Simulation summary

| Formula | Case | Method | Remark | Result |
|---|---|---|---|---|
| amorphous Ga-Zn oxide (Ga:Zn = 1:1) | O atom (bonded to 2 Ga and 1 Zn; to 2 Ga and 2 Zn without the defect; 1.90 Å from the defect) at interstitial H (charge +1; as a hydroxyl; nearest metals Zn at 2.5 Å, Ga at 2.5 Å, Zn at 2.5 Å, Zn at 2.6 Å and Ga at 2.8 Å) | HSE06 on r2SCAN geometries | such values missed their lab check; a learned potential made the glass; includes a lasting rearrangement of the glass | C_Q(¹⁷O) 5.32 MHz |
| amorphous Ga-Zn mixed oxide with a molar Ga-to-Zn ratio of 2:1 | O atom (bonded to 2 Ga and 1 Zn; 3.06 Å from the defect) at interstitial H (charge -1; as H on metal; nearest metals Zn at 1.7 Å, Ga at 1.7 Å, Ga at 2.8 Å, Ga at 3.0 Å and Ga at 3.4 Å) | r2SCAN | such values missed their lab check; a learned potential made the glass; usually not the lowest form at this charge | C_Q(¹⁷O) 4.69 MHz; EFG asymmetry parameter η 0.21 |